Computed values

3R-InSe, hydrogen at the selenium position, lattice site of multiplicity 3 and Wyckoff letter a, bonded to 3 In, bond lengths averaging 2.65 Å by r2SCAN+rVV10 -> nearest-neighbour H–In distance, charge state -1 1.76 Å, H displacement from the ideal lattice site, charge state -1 1.00 Å
clean TiN (100) facet, reaction [C4H9O3P]H* + Ru(EtCp)(dmpd) → [C4H9O3P]Ru(EtCp)* + Hdmpd (Ru(EtCp)(dmpd) = (2,4-dimethylpentadienyl)(ethylcyclopentadienyl)ruthenium) at a full inhibitor layer of butylphosphonic acid (bound by BuPO3H2 → PC4H10O3* + ½ H2; 5.6 per nm²), less one molecule per cell,, 1.78 nm² of surface per supercell by r2SCAN+rVV10 (remark: not checked against measurements; from a constrained structure, not a true saddle) -> saddle-point energy relative to the isolated reactants 3.60 eV, surface reaction barrier starting from the adsorbed state 4.24 eV
gas-phase reaction BiCl2(NiPr2) → BiCl2 + NiPr2 by a collision-limit estimate on ωB97M(2)//PBE0-D3(BJ) (remark: not checked against measurements) -> upper bound on log10(k∞/s⁻¹) at 200 °C -1.6, upper bound on log10(k∞/s⁻¹) at 300 °C 2.2, upper bound on log10(k∞/s⁻¹) at 400 °C 4.8
polar dissociation of an isolated HfO(OH) molecule to Hf(OH)⁺ and O⁻ by electron impact by B2GP-PLYP-D3(BJ)//ωB97X-D3(BJ) (remark: not checked against measurements) -> thermochemical threshold at 0 K 12.56 eV
H-covered Si0.75Ge0.25(001)-2×1, strained to the lattice of Si (−1.0%), reaction Si2H6(g) + H* → SiH3* + SiH4(g) (exchange with a surface group; the molecule's Si atom gives one of its own H atoms to the leaving group, and takes the surface's) at a surface Si atom, 2.36 nm² cell by transition-state theory on r2SCAN+rVV10 (remark: not checked against measurements; one random arrangement of the alloy) -> log10 of the reaction rate per free site in s⁻¹ from the gas at 1 Torr and 400 °C -9.5, log10 of the reaction rate per free site in s⁻¹ from the gas at 1 Torr and 600 °C -6.7, log10 of the reaction rate per free site in s⁻¹ from the gas at 1 Torr and 800 °C -4.9, log10 of the reaction rate per free site in s⁻¹ from the gas at 1 Torr and 1000 °C -3.6, log10 of the surface reaction rate constant in s⁻¹, starting from the adsorbed state, at 400 °C -1.1, log10 of the surface reaction rate constant in s⁻¹, starting from the adsorbed state, at 600 °C 2.0
InGaZnO4 with an amorphous structure, O atom (bonded to 2 In and 1 Ga at 1.83 to 2.18 Å), non-defective cell, melt-quench realization 8 by r2SCAN with semicore states (remark: such values missed their lab check; a learned potential made the glass) -> C_Q (e²qQ/h) of ¹⁷O 5.68 MHz
inward diffusion of N at the Rh(110) surface, 1.6 N atoms/nm², from its most stable site up to 2.15 Å deep to that 2.15 to 4.3 Å deep by rev-vdW-DF2 (remark: run without spin, though it may be magnetic) -> energy barrier for the entire pathway, neglecting zero-point vibrational energy 2.26 eV, ΔE_ZPE (transition state minus initial state) -0.02 eV, frequency prefactor evaluated at 300 °C 6.5e+12 s⁻¹
clean (001) face of TiSi2 in the C54 structure, Hf atom (bonded to 4 N, and to 2 Si of the surface) of intact adsorbed Hf(NMe2)4, adsorbed at a surface density of 0.64 × 10¹⁴ per cm² by r2SCAN on r2SCAN+rVV10 geometries (remark: the thin slab distorts; the surface is metastable, as it has a lower form) -> net Bader charge of the hafnium atom in the ground state 2.21 e, Bader charge on Hf in the core-hole state, including the charge of the hole 1.96 e, adsorbate Bader electron gain in the core-hole state (overstates charge transfer) 1.00
solid C8H24O12Si8 (SMILES C[Si]12O[Si]3(C)O[Si]4(C)O[Si](C)(O1)O[Si]1(C)O[Si](C)(O2)O[Si](C)(O3)O[Si](C)(O4)O1), R-3 molecular crystal with 1 formula unit in the primitive unit cell by rev-vdW-DF2 (remark: this method missed its lab check on differences between like compounds; melting and decomposition are ignored; this functional's sublimation energies depend on the pseudopotentials) -> common logarithm of the equilibrium vapor pressure in Pa at 25 °C -10.0, common logarithm of the equilibrium vapor pressure in Pa at 250 °C 1.0, common logarithm of the equilibrium vapor pressure in Pa at 300 °C 2.3, common logarithm of the equilibrium vapor pressure in Pa at 350 °C 3.3, T_sub at a vapor pressure of 1 Torr 567 K
Ge-I, interstitial hydrogen atom, defect charge +1, concentration 1e20 cm⁻³, carrier-phonon scattering not included by PBEsol (partly with r2SCAN force constants) + T-matrix and Boltzmann transport (remark: the same calculation in r2SCAN missed its lab check on dopants that give free carriers; the host's gap nearly or wholly closes in this functional; rough, as an atom is too loosely held to be harmonic) -> κL (300 K, massless defect, IFC perturbation only) 42.5 W/(m K)
aqueous-phase reaction between HF and In(OH)2(NH2)(H2O) forming NH3 and InF(OH)2(H2O), undissociated solutes at 1 mol L⁻¹ in pure water, no explicit solvent molecules by ωB97M-V/C-PCM//B3LYP-D4 (remark: checked against only a few measurements) -> free-energy change ΔG from reactants to products at 25 °C -4.4 kJ/mol
aqueous species MoOF4(OH)⁻, octahedrally coordinated, singlet spin state by ωB97M-V/SMD//B3LYP-D4 with no outer waters -> min. Mo-F Wiberg bond order (WBO) 0.41, largest Wiberg index of any bond between molybdenum and fluorine 0.62, Mo–O(oxo) WBI 1.89, Wiberg index for the molybdenum–hydroxide bond 0.95